Computed values

Ir4Co6AgRh (Fmm2); GAM; calculated electronic band gap 0.0 eV
MnFePtNi$_{3}$ (P4mm), (110) face, t$_{film}$ = 5.6 Å; HSEsol; calculated electronic band gap 0.0 eV
Co$_{6}$BSn$_{2}$ (Fm$\bar{3}$m), (111) face, t$_{film}$ = 12.9 Å; hybrid DFT (HSE06); calculated electronic band gap 0.0 eV
SnTe (Fmmm); hybrid DFT (HSE06); calculated electronic band gap 0.0 eV [expt.: SnTe (NaCl type, Fm-3m): band gap = 0.3 eV]
ordered Mg$_{0.5}$Zn$_{0.5}$Sc (P4/mmm), (110) face, t$_{film}$ = 4.7 Å; HISS; calculated electronic band gap 0.0 eV
inverse Heusler Fe$_{2}$CoAl, (110) face, t$_{film}$ = 6.0 Å; PBEsol+SOC; calculated electronic band gap 0.0 eV
Ba$_{2}$Al (P$\bar{6}$2m), (10$\bar{1}$0) face, t$_{film}$ = 22.7 Å; hybrid DFT (HSE06); calculated electronic band gap 0.0 eV
Pd$_{8}$Al$_{2}$Sb (C2/m), (100) face, t$_{film}$ = 19.8 Å; r2SCAN+SOC; calculated electronic band gap 0.0 eV